Simulation summary

## PtZnSn in F-43m
r²SCAN+rVV10 results
mean atomic volume: 19.3 Å^3/atom

## β-tin-type InSb in I$\bar{4}$m2, no. 119
r²SCAN+rVV10 results
net magnetization: 0.00 μB per atom

## NaGeI$_3$ in R3c, no. 161
r²SCAN+rVV10 results
crystal density: 4.36 g/cc
atomisation energy per atom: 2.64 eV per atom

## Sc-Ga-Al compound ScGaAl$_2$ in P4/mmm, no. 123
phonons alone in PBEsol, at 300 K results
electron mean free path λ (300 K): 16.7 nm

## potassium tin oxide (K$_2$Sn$_2$O$_3$) in I2$_1$3, no. 199
r2SCAN meta-GGA results
remark: without LO-TO splitting
highest phonon wavenumber at q = 0 (without LO–TO splitting): 657 1/cm

## calcium lead oxide (CaPb$_2$O$_3$) in I4/mmm, no. 139
r2SCAN meta-GGA results
remark: without LO-TO splitting
highest phonon wavenumber at q = 0 (without LO–TO splitting): 427 1/cm

## Li-Zr-Cu compound LiZrCu$_4$ in F$\bar{4}$3m, no. 216
r2SCAN meta-GGA results
flat-surface solar absorptance: 35 %
−ε$_1$/ε$_2$ at 633 nm: 0.74
reflectance at 633 nm: 66 %
daylight transmittance at a film thickness of 10 nm: 34 %
reflectance difference between polarizations at 633 nm: 0 points
mean imaginary relative permittivity ε″ due to interband transitions in the 800–2500 nm range: 55.0

## Te6O11Cl2 in P21
r²SCAN+D4 results
static dielectric constant ε$_0$: 17.6

## ZnRh$_2$O$_4$ spinel
DD-r²SCANH with spin-orbit coupling results
computed band gap E$_g$: 2.82 eV
experiment: optical gap 2.1 eV (absorption onset, p-type)

## cesium sodium silver phosphide (CsNa$_2$Ag$_3$P$_2$) in R$\bar{3}$m, no. 166
optB86b-vdW results
computed band gap E$_g$: 0.62 eV

## K2TaSbO6 in P23
r2SCAN meta-GGA results
crystal density: 5.26 g/cc
formation energy ΔE$_{cp}$ relative to the most competing phases: 33 meV atom⁻¹
atomisation energy per atom: 5.25 eV per atom

## Nb$_2$O$_2$Br$_3$Cl in P1, no. 1
r²SCAN+D4 results
formation enthalpy: -1.87 eV per atom

## sodium lithium beryllium fluoride (Na$_3$LiBe$_2$F$_8$) in C2/c, no. 15
DFT (PBEsol) results
net magnetization: 0.00 μB per atom

## SbAsO3 in P21/c
r²SCAN+rVV10 results
crystal density: 4.83 g/cc
formation energy ΔE$_{cp}$ relative to the most competing phases: 42 meV atom⁻¹
atomisation energy per atom: 4.23 eV per atom

## Hg8Sb3O4F15 in P1
r2SCAN meta-GGA results
mean atomic volume: 19.5 Å^3/atom

## LuNiB4 in Cmmm
r2SCAN meta-GGA results
mean atomic volume: 9.2 Å^3/atom